First-principles data

| compound | system | theory | remark | segregation energy at the most stable site, relative to the most stable site in bulk Ir (negative = bound) [eV] |
|---|---|---|---|---|
| Mn at the Σ9 (221)[1-10] symmetric tilt grain boundary in fcc Ir | 1.13 solute atoms per nm² | RPBE | the same calculation in r2SCAN missed its lab check | -0.10 |